Formula; Symmetry; System; Theory; Remark; Result
hexagonal Cs2Mo3As3; No. 187; Si substitutional on As (site 2 of 2), site fraction 1/12; BEEF-vdW; -; D(E) averaged from about 0.4 eV below to about 0.4 eV above E_F 0.563 states/eV per atom
cubic Pd7Ag; No. 225; -; AM05; -; D(E) averaged from about 0.4 eV below to about 0.4 eV above E_F 1.413 states/eV per atom
tetragonal Sc2MnPt9; No. 123; neutral interstitial O atom, supercell of 24 atoms; vdW-DF-cx; -; "D(E) averaged from about 0.4 eV below to about 0.4 eV above E_F 0.673 states/eV per atom; spin polarization near the Fermi level 12.33 %; net spin magnetisation per cell 8.325 Bohr magnetons; largest single-site spin moment (m_max) 3.792 Bohr magnetons"
rock-salt ScSe; No. 225; Bi substitutional on Sc, site fraction 1/16; r²SCAN; -; D(E) averaged from about 0.4 eV below to about 0.4 eV above E_F 0.655 states/eV per atom
tetragonal Be12Mo; No. 139; neutral vacant Be site (12-fold site), supercell of 52 atoms; PBEsol; -; D(E) averaged from about 0.4 eV below to about 0.4 eV above E_F 0.190 states/eV per atom
orthorhombic PuOsB4; No. 65; neutral vacant B site (site 3 of 3), supercell of 24 atoms; LDA; not the ground state; "D(E) averaged from about 0.4 eV below to about 0.4 eV above E_F 0.956 states/eV per atom; spin polarization near the Fermi level 71.01 %; net spin magnetisation per cell 16.82 Bohr magnetons; largest single-site spin moment (m_max) 4.000 Bohr magnetons"
hexagonal Nb4AlSiC2; No. 187; Ge substitutional on Si, site fraction 1/4; HSE06; -; D(E) averaged from about 0.4 eV below to about 0.4 eV above E_F 0.291 states/eV per atom
fluorite-type PtSn2; Fm-3m; -; PBEsol; -; D(E) averaged from about 0.4 eV below to about 0.4 eV above E_F 0.364 states/eV per atom
Cu3Au-type PtNi3; -; -; BEEF-vdW; -; "D(E) averaged from about 0.4 eV below to about 0.4 eV above E_F 1.458 states/eV per atom; spin polarization near the Fermi level -56.70 %; largest single-site spin moment (m_max) 0.708 Bohr magnetons"
Pt4Te3Se5; Pm; -; PBEsol; -; "D(E) averaged from about 0.4 eV below to about 0.4 eV above E_F 0.380 states/eV per atom; PtTe2–PtSe2 mixing energy (Pnma endmembers as reference) 0.327 meV/atom"
tetragonal Pt12AgZn3; No. 123; neutral Ag on the Pt site (site 3 of 5), supercell of 32 atoms; r2SCAN+SOC; -; D(E) averaged from about 0.4 eV below to about 0.4 eV above E_F 0.728 states/eV per atom
L12 VIr3; -; Sb substitutional on vanadium, site fraction 1/8; HSEsol; -; D(E) averaged from about 0.4 eV below to about 0.4 eV above E_F 0.348 states/eV per atom
hexagonal SrNi2Zn3; No. 191; Co substitutional on Ni, site fraction 1/12; r²SCAN; -; D(E) averaged from about 0.4 eV below to about 0.4 eV above E_F 0.496 states/eV per atom
Zr4GaC2; Cmcm; -; LDA; -; D(E) averaged from about 0.4 eV below to about 0.4 eV above E_F 0.530 states/eV per atom
orthorhombic NbIr; No. 51; -; r2SCAN+D3(BJ)-ATM+SOC; doubtful: the average over energy may be far from the value at the Fermi level itself, and can even change the other way; D(E) averaged from about 0.4 eV below to about 0.4 eV above E_F 0.848 states/eV per atom
tetragonal La12Y3In; No. 123; -; r2SCAN+D3(BJ); -; D(E) averaged from about 0.4 eV below to about 0.4 eV above E_F 1.350 states/eV per atom
hexagonal Y3FeAl3Si2; No. 189; Ga substitutional on Si, site fraction 1/6; r²SCAN; -; D(E) averaged from about 0.4 eV below to about 0.4 eV above E_F 0.501 states/eV per atom
Mo3VS5Se3; P3m1; -; mBEEF; -; "D(E) averaged from about 0.4 eV below to about 0.4 eV above E_F 0.111 states/eV per atom; spin polarization near the Fermi level -28.28 %; largest single-site spin moment (m_max) 1.146 Bohr magnetons"
tetragonal Au5In; No. 123; Ag substitutional on Au (next to 9 Au and 1 In), site fraction 1/20; PBEsol; -; D(E) averaged from about 0.4 eV below to about 0.4 eV above E_F 0.331 states/eV per atom
trigonal NbB2; No. 164; -; r²SCAN; -; D(E) averaged from about 0.4 eV below to about 0.4 eV above E_F 0.332 states/eV per atom
monoclinic Ta2Nb2MoSe10; No. 8; Sb substitutional on Se (site 8 of 10), site fraction 1/30; SOGGA; -; D(E) averaged from about 0.4 eV below to about 0.4 eV above E_F 0.589 states/eV per atom
trigonal ZrTaSeTe3; No. 156; neutral vacant Te site (site 2 of 3), supercell of 24 atoms; rev-vdW-DF2; -; D(E) averaged from about 0.4 eV below to about 0.4 eV above E_F 0.594 states/eV per atom
Ti8CdCu3; C2/m; -; r²SCAN; -; D(E) averaged from about 0.4 eV below to about 0.4 eV above E_F 0.791 states/eV per atom
rhombohedral TaWS2Se2; No. 160; -; r²SCAN; -; D(E) averaged from about 0.4 eV below to about 0.4 eV above E_F 0.349 states/eV per atom